With DFT-PBEsol, we obtain for a thin film exposing the (100) face of TiAu (about 14 Å thick, with Ag for the outermost Au) a density of states within about 0.2 eV of the Fermi level of 1.150 states/eV per atom, a spin polarisation near the Fermi level of 1.58 % and a largest spin moment on one atom of 0.896 μB.

With N12, we obtain for a neutral Fe vacancy (site 1 of 4) in Fe15Pd (Pm-3m) (32-atom cell, Fe-rich) (remark: doubtful: it includes the strain energy of another functional's geometry) a defect formation energy of 2.41 eV.

Calculations on a neutral S-on-Sn antisite (next to 2 S and 4 Te) in Sn3Ge3STe5 (P1) (24-atom cell, from the pure elements) with DFT (LDA) yield a defect formation energy of 1.14 eV.

With DFT (LDA), we obtain for indium incorporated on the gallium sublattice (InGa) (site 2 of 4) in Ga4Al2AsSb5 (No. 1) (1 in 12) a computed gap between filled and empty levels of 0.079 eV.

Calculations on FeMnPtPd2Ni3 (No. 6) with AM05 (remark: doubtful: it includes the strain energy of another functional's geometry) yield an energy of mixing from FePt2Pd2Ni3 and FeMn2Pd2Ni3 in the P2/m structure of -8.079 meV/atom.

Calculations on CdZn2SSe2 (Cm) with mTASK yield a computed band gap of 2.87 eV.

With DFT (r2SCAN), we obtain for gold incorporated on the silver sublattice (AuAg) in IrAg2Zn8 (No. 71) (1 in 8) a lattice constant a of 4.186 Å, a lattice constant b of 6.858 Å, a lattice constant c of 11.43 Å, a mean distance from the doped site to its 10 nearest neighbours of 2.672 Å and a change in volume per atom of 0.354 %.

Calculations on YZr5In6 (No. 71) with SevenNet-l3i5 (machine-learned potential) (remark: without LO-TO splitting) yield a top optical phonon of 166 cm⁻¹.

Calculations on the (001) surface of Ba3Au2Ge4 (C2/m) (9.0 Å film) with r²SCAN+SOC yield a work function of 3.24 eV.

With DFT (r2SCAN), we obtain for tin incorporated on the indium sublattice (SnIn) in Hf3Fe2In3 (No. 157) (1 in 9) a lattice constant a of 7.251 Å, a lattice constant c of 3.235 Å, a mean distance from the doped site to its 12 nearest neighbours of 3.038 Å and a change in volume per atom of 0.004 %.

Calculations on magnesium incorporated on the hafnium sublattice (MgHf) in tetragonal SrHfO3 (1 in 8) with DFT-PBEsol yield a substitution energy of 7.76 eV.

Calculations on the (0 1 0) surface plane of NbRu2NiAl2 (No. 38) (4.2 Å film) with DFT (LDA) yield a computed band gap of 0.00 eV.